First-principles data

Within rev-vdW-DF2, NH2NH adsorbed on Rh(111) precovered with 1.3 (Cp) per nm² (1.57 nm² cell) (remark: this method missed its lab check on clean surfaces; the clean surface's cell may differ in width) is found to have a change in adsorption energy relative to the clean surface (positive = weaker binding) of 0.23 eV.
Within rev-vdW-DF2, Co(CO)2 on the Al/Co-terminated (110) surface of CoAl at an initial Al(CH3) coverage of 6.6 nm⁻² (0.91 nm² cell) (remark: this method missed its lab check on clean surfaces; the layer rearranges into a higher form than its reference, and a lower one may exist; an adsorbed state may be short-lived; a ligand is bound by another atom than usual) is found to have a change in adsorption energy relative to the clean surface (positive = weaker binding) of 0.28 eV.
Within rev-vdW-DF2, CoCp2 adsorbed on Co/Si-terminated CoSi(100) precovered with 6.4 Cl per nm² (1.56 nm² cell) (remark: this method missed its lab check on clean surfaces; includes a transfer of charge that depends on the cell, and is probably overstated; it binds differently on the clean surface) is found to have a change in adsorption energy relative to the clean surface (positive = weaker binding) of -0.81 eV.
Within optB88-vdW//rev-vdW-DF2, AlH(CH3) on the Al/Rh-terminated (110) surface of RhAl at an initial CH2CHCH2 coverage of 3.0 nm⁻² (1.01 nm² cell) (remark: the same calculation in rev-vdW-DF2 missed its lab check on clean surfaces; a bond is so stretched that an adsorbate may be little more than its pieces) is found to have a change in adsorption energy relative to the clean surface (positive = weaker binding) of 0.26 eV.
ScCp2Cl adsorbed on Al/Sc-terminated Al3Sc(111) precovered with 3.4 CH3CH(CH2)CH3 per nm² (2.03 nm² cell) was studied in r2SCAN+rVV10//rev-vdW-DF2 (remark: the same calculation in rev-vdW-DF2 missed its lab check on clean surfaces; it binds differently on the clean surface), where its change in adsorption energy relative to the clean surface (positive = weaker binding) equals 0.83 eV.
Within RPBE//rev-vdW-DF2, CH2C(CH2)NC adsorbate on delta-Ni2Si(100) indexed with b < a < c, Ni termination, precovered with SiCl at 8.6 nm⁻² (1.05 nm² cell) (remark: the same calculation in rev-vdW-DF2 missed its lab check on clean surfaces; the layer has a lower arrangement that the search missed; it binds differently on the clean surface) is found to have a change in adsorption energy relative to the clean surface (positive = weaker binding) of 2.73 eV.
Within RPBE//rev-vdW-DF2, SiH3SiH2SiH2 on PF3-covered, Si-terminated Mo3Si(110) (PF3 coverage 3.7 nm⁻²) (1.35 nm² cell) (remark: the same calculation in rev-vdW-DF2 missed its lab check on clean surfaces; an adsorbate has partly split) is found to have a change in adsorption energy relative to the clean surface (positive = weaker binding) of 1.35 eV.
HCOO adsorbed on the MeCp-precovered Ru(0001) surface (1.9 MeCp/nm²) (1.59 nm² cell) was studied in r2SCAN+rVV10//rev-vdW-DF2 (remark: the same calculation in rev-vdW-DF2 missed its lab check on clean surfaces; the clean surface's cell may differ in width), where its change in adsorption energy relative to the clean surface (positive = weaker binding) equals -0.26 eV.
CH3OH coadsorbed with EtCp on Mo(110) (EtCp preadsorbed at 2.3 nm⁻²) (1.75 nm² cell) was studied in RPBE//rev-vdW-DF2 (remark: the same calculation in rev-vdW-DF2 missed its lab check on clean surfaces; the clean surface's cell may differ in width; it binds differently on the clean surface), where its change in adsorption energy relative to the clean surface (positive = weaker binding) equals 0.40 eV.
atomic N adsorbed on Ir(111) precovered with 1.9 hfac per nm² (1.61 nm² cell, hfac: hexafluoroacetylacetonate) was studied in optB88-vdW//rev-vdW-DF2 (remark: the same calculation in rev-vdW-DF2 missed its lab check on clean surfaces; the clean surface's cell may differ in width), where its change in adsorption energy relative to the clean surface (positive = weaker binding) equals 0.09 eV.
Within optB88-vdW//rev-vdW-DF2, Al(CH3)2Cl on the Al/Ni-terminated (110) surface of NiAl at an initial CH3 coverage of 7.5 nm⁻² (0.94 nm² cell) (remark: the same calculation in rev-vdW-DF2 missed its lab check on clean surfaces; an adsorbed state may be short-lived; the layer has a lower arrangement that the search missed; it binds differently on the clean surface) is found to have a change in adsorption energy relative to the clean surface (positive = weaker binding) of 0.50 eV.
SiH2I adsorbed on (112)-oriented, Si-terminated tetragonal WSi2 after prior adsorption of 6.4 Br atoms/nm² (1.24 nm² cell) was studied in optB88-vdW//rev-vdW-DF2 (remark: the same calculation in rev-vdW-DF2 missed its lab check on clean surfaces; the surface itself rearranges; the layer rearranges into a higher form than its reference, and a lower one may exist; an adsorbed state may be short-lived; the layer has a lower arrangement that the search missed), where its change in adsorption energy relative to the clean surface (positive = weaker binding) equals 1.20 eV.
SiH3SiHSiH3 on Ni/Si-terminated NiSi(111) at an EtCp precoverage of 1.9 per nm² (1.54 nm² cell) was studied in rev-vdW-DF2 (remark: this method missed its lab check on clean surfaces; the clean surface's cell may differ in width), where its change in adsorption energy relative to the clean surface (positive = weaker binding) equals -0.02 eV.
SiH4 on N(CH3)2-covered, Si-terminated NbSi2(10-12) (N(CH3)2 coverage 3.9 nm⁻²) (1.53 nm² cell) was studied in optB88-vdW//rev-vdW-DF2 (remark: the same calculation in rev-vdW-DF2 missed its lab check on clean surfaces; the layer rearranges into a higher form than its reference, and a lower one may exist; it may split as it lands; an adsorbed state may be short-lived), where its change in adsorption energy relative to the clean surface (positive = weaker binding) equals 0.54 eV.
TaI5 on N(CH3)2-covered, Si-terminated TaSi2(10-12) (N(CH3)2 coverage 3.9 nm⁻²) (1.53 nm² cell) was studied in r2SCAN+rVV10//rev-vdW-DF2 (remark: the same calculation in rev-vdW-DF2 missed its lab check on clean surfaces; an adsorbed state may be short-lived; it may split as it lands; it binds differently on the clean surface), where its change in adsorption energy relative to the clean surface (positive = weaker binding) equals 1.94 eV.
Within r2SCAN+rVV10//rev-vdW-DF2, adsorbed Al(CH3)2 on the Al-terminated (110) surface of Al3Ti at a preadsorbed Al coverage of 17.1 atoms nm⁻² (1.4 nm² cell) (remark: the same calculation in rev-vdW-DF2 missed its lab check on clean surfaces; an adsorbed state may be short-lived) is found to have a change in adsorption energy relative to the clean surface (positive = weaker binding) of 0.27 eV.